According to r2SCAN meta-GGA, a neutral Nb antisite on the Ti site (Nb_Ti) in C1 N3 Nb3 Ti1 in Pm-3m, no. 221 (32-atom cell, from the pure elements) has an energy of formation of 1.5 eV.
According to DFT (PBEsol), Cu on the Ru site (Cu_Ru) in Ga3 Ru1 Tb1 in Pm-3m, no. 221 (1 in 6) has an electronic density of states near the Fermi level (within about 0.4 eV) of 1.245 states/eV per atom, a spin polarisation near the Fermi level of -68.40 %, a net spin magnetization integrated over the cell of 35.15 μB and a maximum spin magnetic moment on a single atom of 5.882 μB.
At the r²SCAN+D3(BJ) level, the (110) ordered AlP0.5Sb0.5 surface in I-42d, no. 122 (4.1 Å film) shows an electron affinity χ of 3.6 eV.
According to DFT (PBEsol), S on the N site (S_N) (next to 3 Ta and 3 Ti) in Al2 N2 Ta1 Ti3 in P3m1, no. 156 (1 in 8) has an electronic density of states near the Fermi level (within about 0.4 eV) of 0.467 states/eV per atom.
According to DFT (PBEsol), the (100) In1 Ni2 Sn2 surface in Pmmn, no. 59 (4.4 Å film) has a calculated band gap Eg of 0.0 eV.
At the DFT-LDA level, Ir1 N3 Sr3 in P6_3/m, no. 176 shows an electronic density of states near the Fermi level (within about 0.4 eV) of 0.630 states/eV per atom.
According to PET-OMat-S (machine-learned potential), the (100) Co1 P1 Rh1 surface in P4/nmm, no. 129 (8.8 Å film) has a surface energy per unit area of 1.9 J m-2.
At the r2SCAN meta-GGA level, Ni substituting for Cu in AgCu4Bi in F-43m (1 in 16) shows a substitutional energy of 0.2 eV.